First-principles data

* gas-phase NbBr5 + CH3 abstraction product complex before separation into NbBr4 and CH3Br, calculated as a doublet: PW6B95-D3(BJ)//ωB97X-D3(BJ) (remark: not checked against measurements) enthalpy at 298 K with respect to the infinitely separated reactants -115.7 kJ/mol
* reactant complex of the gas-phase oxidative addition Ru(cymene) + HCl → RuH(cymene)Cl, triplet; cymene: p-cymene: PBE0-D3(BJ)//ωB97X-D3(BJ) (ωB97X-V for some structures) (remark: not checked against measurements) enthalpy at 298 K with respect to the infinitely separated reactants -50.1 kJ/mol
* product complex in the Hf(SiHCl2)Cl3 + HCl silylation channel of the gas-phase HfCl4 + SiH2Cl2 reaction, singlet state: PBE0-D3(BJ)//ωB97X-D3(BJ) (remark: not checked against measurements) enthalpy at 298 K with respect to the infinitely separated reactants 152.4 kJ/mol
* reactant complex of the gas-phase abstraction Rh(EtCp)(chd) + H → Rh(cyclo[C(CH2CH2)CHCHCHCH])(chd) + H2, doublet; chd: 1,3-cyclohexadiene: PW6B95-D3(BJ)//ωB97X-D3(BJ) (remark: not checked against measurements) enthalpy at 298 K with respect to the infinitely separated reactants -107.7 kJ/mol
* the reactant complex of the gas-phase reaction HfCp2Cl2 + Si(NH2)3 → HfCp2Cl + SiCl(NH2)3, doublet; second reactant: a molecular model of a K centre, which is a threefold Si with an unpaired electron; surface modeled: silicon nitride: ωB97M-V//ωB97X-D3(BJ) (remark: not checked against measurements; strong spin-orbit coupling is left out) enthalpy at 298 K with respect to the infinitely separated reactants -20.6 kJ/mol
* product-complex minimum on the gas-phase potential energy surface for the protolysis Rh(CH2CHCH2)(CO)2 + HI → RhI(CO)2 + CH3CHCH2, singlet state: PBE0-D3(BJ)//ωB97X-D3(BJ) (remark: not checked against measurements) enthalpy at 298 K with respect to the infinitely separated reactants -121.2 kJ/mol
* the reactant complex of the gas-phase reaction WF6 + Si(NH2)3 → WF5 + SiF(NH2)3, doublet; second reactant: a molecular model of a K centre, which is a threefold Si with an unpaired electron; surface modeled: silicon nitride: r2SCAN-D4//ωB97X-D3(BJ) (remark: not checked against measurements; strong spin-orbit coupling is left out) enthalpy at 298 K with respect to the infinitely separated reactants -19.8 kJ/mol
* exit-channel complex of the gas-phase ZrCl4 + Al(C2H5)3 → Zr(C2H5)Cl3 + Al(C2H5)2Cl ligand exchange, singlet state: PBE0-D3(BJ)//ωB97X-D3(BJ) (remark: not checked against measurements) enthalpy at 298 K with respect to the infinitely separated reactants -91.0 kJ/mol